r2SCAN meta-GGA gives lithium on the indium site in bixbyite In₂O₃ (Ia-3, no. 206) (most stable geometry for each charge state) (remark: not checked against measurements) a minimum principal component of the elastic dipole tensor, charge state -2, Fermi level at the valence band maximum (positive for expansion) of -0.9 eV, an intermediate principal value of the elastic dipole tensor (positive = expansive) for charge state -2, Fermi level at the VBM of -0.1 eV and a largest principal value of the elastic dipole tensor in charge state -2 with the Fermi level at the VBM (positive for lattice expansion) of 0.4 eV.
r²SCAN+rVV10//rev-vdW-DF2 predicts that solid Nb(NtBu)(NMe2)3 (molecular crystal, space group R-3, 2 formula units per primitive cell, an ordered model of a disordered crystal) (remark: the same calculation in rev-vdW-DF2 missed its lab check on differences between like compounds) has a static sublimation energy without vibrational contributions of 105.6 kJ/mol and a ΔH_sub(298 K) of 101.3 kJ/mol.
RPBE//rev-vdW-DF2 predicts that an adlayer of atomic Cl on Al/Ru-terminated RuAl(110) (1.01 nm² cell) (remark: not checked against measurements) has an adsorbate formation energy averaged over the layer, 10.9 nm⁻², with the chemical potential set by Cl₂(g) of -1.22 eV and an adsorbate formation energy averaged over the layer, 11.8 nm⁻², with the chemical potential set by Cl₂(g) of -1.08 eV.
r2SCAN meta-GGA predicts that a pair of substitutional tantalum (replacing copper) and interstitial hydrogen atoms in Cu (Fm-3m, no. 225) (108-site cell, d_pair = 4.05 Å, 1 host neighbor in common, CN(H–Cu) = 6) has a minimum H-Cu distance of 1.80 angstrom.
r²SCAN+rVV10 predicts that La,Nb-codoped polar orthorhombic HfO₂ (Pca2₁) with 6.25% La and 6.25% Nb on the cation sites (no applied stress, one SQS realization with cell contents Hf₂₈La₂Nb₂O₆₄) has a volume per cation site of 33.77 Å3 and a d_polar, anion average, referenced to fluorite sites of 0.282 angstrom.
HSE06 on r²SCAN geometries predicts that an O atom (bonded to 4 Zn at 1.92 to 2.03 Å) in amorphous In-Ga-Zn oxide (In:Ga:Zn = 1:3:6) (defect-free, quenched sample 2) (remark: such values missed their lab check; a learned potential made the glass) has an electric quadrupole coupling constant C_Q of the O-17 nucleus of 1.73 MHz.
CCSD(T)//ωB97X-D3(BJ) predicts that dissociative electron ionisation of an isolated TaClBr₃ molecule into TaClBr₂⁺, atomic bromine and 2 outgoing electrons (remark: not checked against measurements) has a 0 K thermochemical limit for the reaction of 11.05 eV.
r²SCAN+rVV10 gives Si₂Cl₆ on θ = 0.25 ML O (fcc hollows, 2×2) on Ir(111) (molecularly adsorbed at 0.98 per nm²) (remark: at best metastable, as a reacted form is lower in r2SCAN+rVV10) a surface distortion energy of 0.04 eV, an adsorbate distortion energy of 0.17 eV, an adsorbate-surface interaction energy E_int at the adsorbed geometry of -1.19 eV and a nonlocal vdW term of the adsorption energy of -0.78 eV.
harmonic transition-state theory on r²SCAN+rVV10//rev-vdW-DF2 predicts that the reaction between adsorbed Al(CH₃CH(CH₂)CH₃)3F and adsorbed IrF₅ that produces adsorbed Al(CH₃CH(CH₂)CH₃)2F and adsorbed Ir(CH₃CH(CH₂)CH₃)F₅ on IrAl(110) terminated by aluminum and iridium (remark: the same calculation in rev-vdW-DF2 missed its lab check on barriers; a bond is so stretched that an adsorbate may be little more than its pieces; the path may rise further; the barrier may be far too high, as the path may not begin at the reactant's lowest pose; the path may not begin at the reactant's pose; only an estimate, as no saddle converged) has a lg(kf/s⁻¹) at 200 °C, site-normalised, unit coverages of -18.1, a lg(kf/s⁻¹) at 300 °C, site-normalised, unit coverages of -12.6, a lg(kf/s⁻¹) at 400 °C, site-normalised, unit coverages of -8.7 and a log10 of the site-normalized backward rate constant in s⁻¹ at unit coverages, 300 °C of -22.1.
r2SCAN meta-GGA predicts that a suspended (110)-oriented film, 1.17 nm in thickness, of Ta (Im-3m, no. 229) (5 atomic layers thick, top surface covered by an ordered nitrogen overlayer at 6.5 atoms nm⁻², T = 300 K, current ∥ [1-1-1]) (remark: not checked against measurements) has a ballistic conductance normalised to width of 14.7 G₀/nm, a Sharvin conductance per unit area of 0.971 ×10¹⁵ S/m², a ratio of ballistic conductance per cross-sectional area to that of the bulk of 0.570, a σ/σ_bulk (same constant τ) of 0.337 and a ballistic conductance ratio G/G_clean (same crystallographic direction) of 0.790.
DD-PBE0 on HSE06 geometries predicts that F on O's site next to interstitial F in InGaZnO4 (P2/m) (Ga and Zn ordered in rows, charge +1, spin 1/2, on the O site with 2 Ga and 2 Zn at a mean 1.99 Å, about C1 symmetry, nucleus: Ga with 4 O at 1.81 to 1.86 Å, 1.81 Å from the atom with the most spin) (remark: the isotropic part lacks core polarization) has an A_iso(⁶⁹Ga) of -63.2 MHz and a Ga-69 dipolar hyperfine constant A_dip (A∥ = A_iso + 2A_dip) of -0.92 MHz.
HSE06 hybrid DFT gives an N vacancy near the SiO₂/Si₃N₄ interface (5.8 Å from interface 1 in a-Si₃N₄, coordinated by 3 Si) (remark: one site in one model; this method missed its lab check) an isotropic 29Si hyperfine parameter at the most spin-polarized atom in charge state 0 of -976.1 MHz.
r2SCAN meta-GGA predicts that Ni on Zr's site in ZrO2 (P42/nmc) has a shortest Ni–O bond length, q = -3 of 1.91 angstrom and a distance of the Ni atom from the lattice site, charge -3 of 1.18 angstrom.
r²SCAN+rVV10 predicts that one Cl2 molecule in OSG (SiCOH) with a Si-CH₂-Si to Si-O-Si ratio of 1:3 (Si₃₂C₁₆O₄₈H₃₂ cell) (remark: not checked against measurements; the glass is a bond-switching model; for the intact gas, which may also react with the glass; may be too low, as a cell with no path isn't counted; in some cells one of the path's saddles is unconfirmed, so the barrier may be too low) has a 2-cell median of the bottleneck energy on the easiest permeation path through the glass, relative to the permeant in vacuum of 2.30 eV, a ZPE-corrected permeation barrier (highest point on the lowest-barrier path through the glass, relative to the free gas, median of 2 cells) of 2.35 eV, an overall diffusion barrier along the optimal minimum-energy path (MEP) through the glass, referenced to the lowest-energy site (2-cell median) of 2.83 eV and an activation energy for diffusion with ZPE correction (peak of the most favourable route through the glass, measured from the lowest-energy site, median across 2 cells) of 2.85 eV.
RPBE predicts that Al substituting for Ni at the metastable form of the coincidence interface of NiAl(110) with N-terminated wurtzite AlN(000-1) (interface area per antisite atom 0.93 nm², commensurate at 8:11 surface cells, 12.4° twist, AlN strains 3.7% / -2.7%) (remark: not checked against measurements; an idealized interface, with no sites tried inside the AlN; the clean interface may be only metastable) has an E_seg at the most stable segregation site, relative to a substitutional site in bulk NiAl (negative if bound) of -2.38 eV.
r²SCAN+rVV10 predicts that the reaction SnH2* → SnH* + H* (decomposition of an adsorbed fragment; the group's H moves to a surface Si atom that is bonded to its site) bridging neighbouring atoms of two dimers in one row (Si and Si) on otherwise clean Si(001)-2×1 (2.36 nm² cell) (remark: a state with two lone dangling bonds may have a lower, spin-polarized form) has a r(H-Si), bond formed, in the product geometry of 1.50 angstrom.
B2GP-PLYP-D3(BJ)//ωB97X-D3(BJ) predicts that the gas-phase dissociative electron attachment e⁻ + Ge(OH)(OiPr) → Ge(OiPr) + OH⁻ (remark: not checked against measurements) has a 0 K thermochemical limit for the reaction of 2.76 eV.
r²SCAN+rVV10//rev-vdW-DF2 predicts that HN(CH₃)₂(ads) on Si-terminated TiSi₂(111), C54 phase (remark: the same calculation in rev-vdW-DF2 missed its lab check) has an adsorption energy E_ads (negative = bound) of -1.03 eV and a reaction energy to form it from the gases CH₄, NH₃ and H₂ of 1.08 eV.
r2SCAN meta-GGA gives a suspended (111)-oriented film, 1.19 nm in thickness, of Ag (Fm-3m, no. 225) (5 monolayers) (remark: not checked against measurements) a per-atom excess energy E_exc vs. bulk (0 K) of 0.166 eV per atom and an excess energy per unit nominal surface area at 0 K of 0.91 J/m².
a collision-limit estimate on ωB97M(2)//PBE0-D3(BJ) with Lindemann falloff gives the gas-phase reaction ZrCl4 → ZrCl3 + Cl (remark: not checked against measurements) a log k upper limit (base 10, k in s⁻¹) at 300 °C and 100 Pa N₂ of -26.0.
ωB97M-V//ωB97X-D3(BJ) predicts that the gas-phase dissociation TeH(NEtMe) → TeH + NEtMe (remark: not checked against measurements) has a BDE at 0 K of 1.59 eV.
PBE0-D3(BJ)/SMD//B3LYP-D4 predicts that Si–O bond cleavage in Si(OH)₂F-OSi(OH)₃ (a cluster model of SiO₂) by NH₃ in aqueous solution (extra explicit waters: 3, etchant: 1 M, mechanism: associative) (remark: this method missed its lab check) has a ΔG(INT3, adduct) vs. separated reactants at 25 °C of 78.1 kJ/mol, a ΔG‡ of TS4 (Si–O bond scission) measured from the separated reactants at 25 °C of 85.2 kJ/mol and a ΔGPC relative to isolated reactants (T = 25 °C) of 21.8 kJ/mol.
DFT (PBEsol) gives Hf₀.₅Zr₀.₅O₂ (Pca2₁) doped with Ce at 6.25% of the cation sublattice ((111) film, biaxial strain ε = +3%, one Hf₁₅Zr₁₅Ce₂O₆₄ quasirandom cell, lowest-lying unconstrained +P to −P path found, 32 f.u.) (remark: not checked against measurements) an energy barrier for polarization reversal of 5.1 meV per formula unit.
DD-PBE0 predicts that interstitial F in amorphous Ga-Zn-O with an Ga/Zn atomic ratio of 5/1 (fluoride site in the -1 state, F bound to 2 Ga (1.94, 2.02 Å), EF at the CB edge, ref. ½F₂) (remark: a learned potential made the glass; not checked against measurements; one site in one model) has a formation energy of the defect in the -1 charge state of -4.27 eV.
DFT (PBEsol) predicts that rutile TiO2 with 2 Sc for Ti and 2 Sb for Ti in 8 formula units (lowest arrangement found, stress-free, space group C2/m, the ideal rutile cell's axes a ≤ b, single domain at 0 K and fixed strain) (remark: the same calculation in r2SCAN+rVV10 missed its lab check; undoped rutile TiO2 comes out much too soft) has an isotropic average of the static dielectric tensor of 42.8, a total (electronic + ionic) dielectric constant along a of 47.5, a static relative permittivity along the b axis of 47.5 and a static permittivity parallel to the c axis of 33.5.
RPBE-D3//r²SCAN+rVV10 predicts that HfF₄ on amorphous SiO₂ (4.1 F per nm²) (molecularly adsorbed at 0.69 per nm²) (remark: not checked against measurements; one small patch, and a learned potential made the glass; the surface is metastable, as it has a lower form) has an adsorption energy (negative if bound) of 0.00 eV.
r²SCAN with HSE06 band edges predicts that interstitial Ru in anatase TiO2 (I41/amd) (remark: a lower state may be missing; an unsure finite-size correction; the guest may have taken a host atom's site) has a no-phonon line energy for electron trapping by the defect in charge state +5 of 1.96 eV, a lattice reorganization energy λ (e⁻ capture, initial q = +5) of 0.76 eV, an average phonon energy ⟨ħω⟩ for electron trapping at a defect of charge +5 of 72 meV, a lower bound to the Huang-Rhys S factor for electron capture at a centre in charge state +5 of 10.6, a classical NMP barrier (e⁻ capture, initial charge state +5) of 0.47 eV and a luminescence band width at 300 K for capture of an electron by the defect with charge +5 of 0.59 eV.
ωB97M-V//ωB97X-D3(BJ) predicts that gaseous PtF6 (name: platinum hexafluoride) (remark: not checked against measurements; far from the other functionals; includes a large, rough spin-orbit shift; probably too low, as the hole spreads too widely) has a vertical ionisation energy (VIE) of 14.07 eV.
ωB97M-V//ωB97X-D3(BJ) predicts that the gas-phase dissociation Co(O2CH)2 → Co(O2CH) + O2CH (remark: not checked against measurements) has a BDE at 0 K of 4.85 eV.
transition-state theory on HSE06-D3(BJ)//r²SCAN+rVV10 gives the reaction O-MoF5* + H2O → O-MoF4(OH)* + HF (co-reactant's ligand exchange; following O-H* + MoF6 → O-MoF5* + HF; the grafted Mo is bonded to one O of the surface) on α-phase Al₂O₃(0001) surface after hydroxylation, with an areal density of bridging OH of 15.3 nm⁻² (1.37 nm² surface cell) (remark: r2SCAN+rVV10 missed its lab check on barriers; the saddle may be that of another motion) a base-10 logarithm of the per-site rate (s⁻¹, per free site) of barrier crossing from the gas at 1 Torr and 100 °C of -3.4, a base-10 logarithm of the per-site rate (s⁻¹, per free site) of barrier crossing from the gas at 1 Torr and 200 °C of -2.8, a base-10 logarithm of the per-site rate (s⁻¹, per free site) of barrier crossing from the gas at 1 Torr and 300 °C of -2.4, a base-10 logarithm of the per-site rate (s⁻¹, per free site) of barrier crossing from the gas at 1 Torr and 400 °C of -2.1, a log10 k (s⁻¹) for barrier crossing from the adsorbed state, 100 °C of -1.3 and a log10 k (s⁻¹) for barrier crossing from the adsorbed state, 200 °C of 1.1.
HSE06 hybrid DFT gives oxygen-vacancy–nitrogen complex near the interface of an amorphous HfO₂ film on amorphous In₂O₃ (distance from interface 1 into the amorphous HfO₂: 5.4 Å) (remark: one site in one model; shallow levels aren't counted; the defect moves or rebonds away from this site; includes a wider rearrangement of the stack) a stable defect charge at EF − EV = 0, with EV that of a-In₂O₃ of 4 e and a most stable charge state when EF lies at the CBM of a-In₂O₃ of -1 e.
PBEsol ΔSCF on r²SCAN+rVV10 geometries gives an F atom (in F4W; bonded to W, and to Mo of the surface; one of 3 alike) of the adsorbed product of the step WF5* → WF4* + F* (earlier: WF6 dissociates at its bond to F) on adsorbate-free Mo (110) facet (0.89 nm⁻² coverage) (remark: not checked against measurements; the product may have lower forms) a F 1s binding energy shift relative to F bonded to W in gas-phase WF₆ (work function of the adsorbate-free surface added) of -3.70 eV.